H-terminated Ge(110) (one H per surface Ge atom), etch step (*Ge)(*GeH)GeF2 + HCl(g) → (*Ge)GeClF2 + *GeH2 (HCl breaking the Ge-Ge chain bond; once the site has reacted with 1 HF), periodic slab with a lateral area of 1.36 nm² by r2SCAN+rVV10 -> bond length d_Ge–Cl in the product for the bond formed in the reaction 2.20 Å, bond length d_Ge–H in the product for the bond formed in the reaction 1.54 Å
mono-Cl-terminated Si(100)-(2×1) (one Cl bonded to each dimer atom), etch step (*Ge)SiCl3 → *GeCl + SiCl2(g) (SiCl2 leaving; once the site has reacted with 2 Cl2; Ge in place of three of the site's Si neighbours), lateral cell area of 1.18 nm² by r2SCAN+rVV10 (remark: includes the strain of a crowded layer) -> bond distance of the new Ge–Cl bond in the final state 2.18 Å
(100) surface of Si₀.₅Ge₀.₅ in the 2×1 reconstruction with one Cl at each end of every dimer, etch step (*Ge)SiCl3 → *GeCl + SiCl2(g) (SiCl2 leaving; once the site has reacted with 2 Cl2), at the Si that starts bonded to Cl at 2.07, Cl at 2.07, Cl at 2.08, Cl at 2.69 and Ge at 2.55 Å, whose 2.07 Å bond breaks, whose 2.55 Å bond breaks, 1.22 nm² cell by r2SCAN+rVV10 (remark: includes the strain of a crowded layer; may include the relief of strain in an etched pit; one random arrangement of the alloy; other bonds change too) -> bond length d_Ge–Cl in the product for the bond formed in the reaction 2.22 Å